Calculated properties

HSE run on Co3(AsO4)2 (cobalt(II) arsenate) (I-4, tetragonal) finished: largest sphere-integrated Co moment magnitude = 2.66 μ_B
HSE run on Cr1 F5 Ti1 (C2/m, monoclinic) finished: largest sphere-integrated Cr moment magnitude = 3.10 μ_B, largest sphere-integrated Ti moment magnitude = 0.72 μ_B
HSE run on Cs2FeO4 (Pnma) finished: largest sphere-integrated Fe moment magnitude = 1.47 μ_B
HSE run on At1 Li1 Ni2 O6 (R3, rhombohedral) finished: largest sphere-integrated Ni moment magnitude = 1.70 μ_B
HSE run on K4NaHg3F12 (Im-3m) finished: largest sphere-integrated Hg moment magnitude = 0.12 μ_B
HSE run on F8 K1 Sr1 Zn2 (I-4, tetragonal) finished: largest sphere-integrated Zn moment magnitude = 0.19 μ_B, largest sphere-integrated F moment magnitude = 0.15 μ_B
HSE run on Br9 Mn2 Sn1 Tl3 (P-3m1, trigonal) finished: largest sphere-integrated Mn moment magnitude = 4.47 μ_B
HSE run on C8H8CuN14O4 (P21/c, monoclinic) finished: largest sphere-integrated Cu moment magnitude = 0.74 μ_B
HSE run on K4 Ni3 O6 (P1, triclinic) finished: largest sphere-integrated Ni moment magnitude = 0.80 μ_B, largest sphere-integrated O moment magnitude = 0.14 μ_B
HSE run on Fe7 O24 P6 (P-1, triclinic) finished: largest sphere-integrated Fe moment magnitude = 4.02 μ_B, largest sphere-integrated O moment magnitude = 0.11 μ_B
HSE run on NaWF5 (C2/c) finished: largest sphere-integrated W moment magnitude = 0.89 μ_B
HSE run on Br4 Mn1 Rb2 (P21/m, monoclinic) finished: largest sphere-integrated Mn moment magnitude = 4.39 μ_B
HSE run on Li1 Na3 Ni1 O6 Ru1 (C2, monoclinic) finished: largest sphere-integrated Ru moment magnitude = 1.63 μ_B, largest sphere-integrated Ni moment magnitude = 0.98 μ_B, largest sphere-integrated O moment magnitude = 0.23 μ_B
HSE run on C20H28MnNa2O26 (C2/m, monoclinic) finished: largest sphere-integrated Mn moment magnitude = 4.26 μ_B
HSE run on Ag2 Ge1 O4 (Fddd, orthorhombic) finished: largest sphere-integrated Ag moment magnitude = 0.49 μ_B
HSE run on InMoO4 (C2/c) finished: largest sphere-integrated Mo moment magnitude = 0.48 μ_B
HSE run on Sr4SnSbO (Cmcm) finished: largest sphere-integrated Sn moment magnitude = 0.28 μ_B
HSE run on Fe1 In1 O3 (Pnma, orthorhombic) finished: largest sphere-integrated Fe moment magnitude = 4.00 μ_B
HSE run on garnet-type Co3Al2Si3O12 finished: largest sphere-integrated Co moment magnitude = 2.70 μ_B
HSE run on K2Fe(TeO4)2·2H2O (P-1, triclinic) finished: largest sphere-integrated Fe moment magnitude = 3.49 μ_B
HSE run on As1 Fe2 Mg1 O4 (C2/c, monoclinic) finished: largest sphere-integrated Fe moment magnitude = 3.37 μ_B
HSE run on Mn1 O7 Si2 Sr2 (P-421m, tetragonal) finished: largest sphere-integrated Mn moment magnitude = 4.07 μ_B
HSE run on C18H18CuN8O16 (P-1, triclinic) finished: largest sphere-integrated Cu moment magnitude = 0.76 μ_B
HSE run on Br6 Cs2 Fe1 Sn1 (Immm, orthorhombic) finished: largest sphere-integrated Fe moment magnitude = 3.61 μ_B